- ordered Zr0.5Ti0.5S3 (#6): r²SCAN+rVV10 Bader partial charge averaged over Zr sites 2.10 e, Bader partial charge averaged over Ti sites 1.81 e, Bader partial charge averaged over S sites -0.65 e
- Sc12Ni5In (Immm): DFT (r2SCAN) net magnetization 0.00 μ_B/atom
- PdRu3Sc4 (#123): DFT (r2SCAN) stiffness coefficient c11 221 GPa, stiffness coefficient c12 125 GPa, stiffness coefficient c13 92.4 GPa, stiffness coefficient c33 244 GPa, stiffness coefficient c44 50.1 GPa, stiffness coefficient c66 81.1 GPa
- Ga7Cu5Sc (#44): DFT (r2SCAN) elastic shear modulus 56.9 GPa, Young's modulus E 146 GPa, ν 0.28, ρ_calc 7.57 g/cm3, B 112 GPa, elastic anisotropy index Aᵁ 0.16
- Sc3IrSi3 (Pnma): DFT (r2SCAN) calculated band gap Eg 0.00 eV
- IrScYO6 (#163): DFT (r2SCAN) EFG tensor eigenvalue Vzz for O 7.60 ×10²¹ V/m², EFG asymmetry (O) 0.03, O quadrupolar coupling constant CQ (absolute value) 4.70 MHz, position of the highest-frequency peak in the oxygen NQR spectrum 1.41 MHz
- CaSr4Si3 (#140): DFT (r2SCAN) ΔEf -0.51 eV atom⁻¹
- Am2ThO6 (#164): DFT (r2SCAN) calculated band gap Eg 0.00 eV